Calculated properties

Compound & Space group & Functional & Softest optical mode frequency at q = 0 (negative if unstable) [1/cm] \\
\hline
Ga₂InBAs₄ & Pm, #6 & PET-OMAD-S (machine-learned potential) & 35.15 \\